DFT results

When a Ga atom (with a share of the trapped electrons; neighbours O at 1.84, 1.89 and 1.90 Å; nearest metal Ga at 2.50 Å; 1.58 Å from the defect) at an O vacancy with one H 2.2 Å away (charge -1; as H on metal; the missing O was bonded to 3 Ga; the metals nearest to the vacant site are Ga at 1.6 Å, Ga at 1.6 Å, Ga at 2.5 Å, Ga at 3.2 Å and Ga at 3.3 Å) in amorphous indium gallium zinc oxide with an atomic ratio of In:Ga:Zn = 1:3:2 is calculated with DFT-r2SCAN (remark: such values missed their lab check; a learned potential made the glass; metals trap two of the electrons, and in HSE06 such forms are almost never as stable as charge +1; the sign means little, as η is near 1), the ⁷¹Ga quadrupolar coupling constant C_Q is -17.6 MHz and the electric field gradient asymmetry parameter is 0.98.
When the ligand transfer F* + SiBr4 → Br* + SiFBr3, which hands Br to a top Hf atom (originally bonded to 5 F and 3 O) on F-covered monoclinic HfO₂(1̄11), 18.3 F atoms/nm² (1.31 nm² cell) is calculated with r2SCAN+rVV10 (remark: not checked against measurements; the product has a lower form; the starting site has a lower form; the surface is metastable, as it has a lower form), the reaction energy from the separated reactants to the separated products is 1.06 eV and the desorption energy of the product molecule is 0.94 eV.
We ran DFT (LDA) on polar orthorhombic (Pca21) ZrO2 with Sr on 6.25% of the cation sites and compensating vacancies on 3.12% of the O sites (clamped to the polar phase's (111) plane at -2% biaxial strain, in its own lowest orientation, one quasi-random Zr30Sr2O62 cell) (remark: not checked against measurements) and found that its min(apc, bpc, cpc) is 5.027 Å, its intermediate pseudo-cubic cell parameter is 5.075 Å and its maximum pseudocubic lattice parameter is 5.160 Å.
We ran DFT-HSE06 on a nearest-neighbor Hᵢ–Mg_C pair in cubic diamond (C) (charge +1, spin 1, about C3v symmetry, nucleus: C with 4 C at 1.52 to 1.55 Å, 2.28 Å from the atom with the most spin, mean of 6 alike) and found that its ¹³C hyperfine A-tensor eigenvalue closest to zero is 10.6 MHz, its A(¹³C) principal value (second largest in magnitude) is 10.7 MHz, its A(¹³C) principal value (largest in magnitude) is 18.9 MHz and its core-polarization contribution to the ¹³C isotropic hyperfine coupling constant is -2.63 MHz.
We ran rev-vdW-DF2//r2SCAN+rVV10 on GaMe3 adsorbed on bare GaP(110) (coverage 0.80 per nm², reacted: split into GaC2H6 (on P) and CH3 (on Ga), 1 Ga-C bond opened) (remark: the same calculation in r2SCAN+rVV10 missed its lab check; other products may be lower) and found that its energy of reactive adsorption from the gas phase, negative for exothermic adsorption is -1.37 eV.
When HCHO* → HCO* + H* on Ru(0001) precovered with 1.3 dmpd nm⁻² (1.59 nm² cell, dmpd: 2,4-dimethylpentadienyl) is calculated with r2SCAN+rVV10//rev-vdW-DF2 (remark: not checked against measurements; an adsorbed state may be short-lived), the reaction energy E_rxn, non-interacting separate adsorbates is -0.38 eV.
When yttrium-doped tetragonal HfO₂ (space group P42/nmc) with Y on 12.5% of its cation sites and compensating vacancies on 3.12% of its O sites (clamped to the polar phase's (111) plane at 0% biaxial strain, in its own lowest orientation, one quasi-random Hf28Y4O62 cell) is calculated with DFT-PBEsol (remark: the same calculation in r2SCAN+rVV10 missed its lab check; the tetragonal cell is distorted, and is tetragonal only on average), the relative energy (polar Pca2_1 film = 0) is -6.0 meV per formula unit.
When GaAs (space group F-43m) doped with 6.9×10²⁰ cm⁻³ B occupying 3.12% of the Ga sublattice (periodic array of neutral dopants, at the undoped r2SCAN lattice) is calculated with DFT-r2SCAN (remark: not checked against measurements), the theoretical strain-only band gap change ΔEg on doping is 0.115 eV.
When a nearest-neighbor Hᵢ–N_As pair in zinc blende GaAs in F4̄3m, No. 216 (net spin 1 μB at charge 0 and 0 μB at charge -1, in a metastable form at charge 0) is calculated with DFT-HSE06 (remark: one vibration describes it poorly; such barriers missed their lab check, and real ones can be far lower), the ΔEb for electron capture, q = 0 (classical, from potential energy curves along the configuration coordinate) is 0.13 eV.
When the gas-phase dissociation GaMe2(hmds)⁻ → GaMe(hmds) + CH3⁻ (hmds: bis(trimethylsilyl)amido) is calculated with ωB97M-V//ωB97X-D3(BJ) (remark: not checked against measurements), the 0 K dissociation energy is 3.32 eV.
We ran RPBE//rev-vdW-DF2 on the reaction Ir(hfac)(CO)2(g) + chd(g) → Ir(s) + 7/6 C6H6(g) + 2 CF3CHO(g) + 2 CO(g) (chd: 1,3-cyclohexadiene, hfac: hexafluoroacetylacetonate) (remark: this method missed its lab check, putting depositions too far uphill) and found that its reaction energy from total electronic energies is 1.40 eV, its reaction free energy at 200 °C with each gas at 1 bar is -1.33 eV, its reaction free energy at 300 °C with each gas at 1 bar is -1.84 eV and its reaction free energy at 400 °C with each gas at 1 bar is -2.35 eV.
When a free-standing wurtzite (P6_3mc) GaN(0001) slab with 7 cation layers (2×2 cell, with 3 × (OH⁻ added on the positive face and H⁺ added on the negative face) per 35 Å² cell) is calculated with r2SCAN+rVV10 (remark: not checked against measurements), the effective coordination number CN_eff for cation plane 7, starting from the surface with positive polarization charge is 4.0.
We ran r2SCAN with HSE06 band edges on Fe on Ga's site in GaAl3P4 in P-43m (an ordered alloy) (remark: less sure for a partly filled d or f shell; this method missed its lab check) and found that its acceptor ionization energy (0/-) is 1.38 eV and its (0/-) level's depth below the conduction band minimum is 0.93 eV.
When the reaction CoCp(CO)2* → Co(cyclo[CCHCHCHCH])(CO)2* + H* on Co/Si-terminated CoSi(100) precovered with 2.6 N(CH3)2 per nm² (1.56 nm² cell) is calculated with RPBE//rev-vdW-DF2 (remark: an adsorbed state may be short-lived; the reactant is unbound in this method, so this means little), the activation barrier relative to the adsorbed reactant is 0.60 eV.
We ran DFT (LDA) on HfO₂:Er (Pca2₁, 6.25% cation-site substitution, 1.56% of O sites vacant for charge balance) ((111) film at 0% biaxial strain, one quasi-random Hf30Er2O63 cell, lowest unconstrained path found for polarization reversal in 32 formula units) (remark: not checked against measurements) and found that its transition-state energy for polarization switching, relative to the initial polar state is 51.0 meV per formula unit.
We ran DFT-r2SCAN on a Pd_Si center in Si₂CN₄ in Aea2, No. 41 (remark: the spin is unsure) and found that its unpaired electron count at charge +1 is 1, its unpaired electron count at charge 0 is 0.0, its unpaired electron count at charge -1 is 1, its unpaired electron count at charge -2 is 2, its unpaired electron count at charge -3 is 1 and its unpaired electron count at charge -4 is 0.0.